r2SCAN gives K2CoO2 [P2_12_12_1, #19] a magnetic moment per atom of 0.00 μ_B/atom. r²SCAN+rVV10 gives cubic CsGeI3 [Pm-3m] a magnetic moment per atom of 0.00 μ_B/atom. r²SCAN+rVV10 gives KBaAu3Sb2 [R-3m, #166] a magnetic moment per atom of 0.00 μ_B/atom. r2SCAN gives full-Heusler Rh2HfIn (remark: the magnetic order is undecided) a magnetic moment per atom of 0.12 μ_B/atom. r²SCAN+rVV10 gives NaBC [P6_3/mmc, #194] a magnetic moment per atom of 0.00 μ_B/atom. r2SCAN gives KNaS [P4/nmm] a magnetic moment per atom of 0.00 μ_B/atom. r2SCAN predicts that Sc12Co4Ru3 [Immm, #71] has a magnetic moment per atom of 0.02 μ_B/atom. r²SCAN+rVV10 gives CsAg2InSb2 [P-3m1, #164] a magnetic moment per atom of 0.00 μ_B/atom. r2SCAN gives Cs2FeInF6 [Fm-3m, #225] a magnetic moment per atom of 0.00 μ_B/atom. r2SCAN gives ReMnRu [Amm2, #38] a magnetic moment per atom of 0.00 μ_B/atom. r²SCAN+rVV10 predicts that Rb2S [I41/amd] has a magnetic moment per atom of 0.00 μ_B/atom. r²SCAN+U predicts that K3Fe5O10 [Cm, #8] (remark: the magnetic order is undecided) has a magnetic moment per atom of 0.17 μ_B/atom. r2SCAN gives Li4SeO5 [C2/c, #15] a magnetic moment per atom of 0.00 μ_B/atom. r2SCAN predicts that Th2WN3 [Immm] has a magnetic moment per atom of 0.00 μ_B/atom. r²SCAN+rVV10 predicts that PtIn2I8 [C2/m, #12] has a magnetic moment per atom of 0.00 μ_B/atom. PBE predicts that La2InGe2 [P4/mbm, #127] has a magnetic moment per atom of 0.00 μ_B/atom.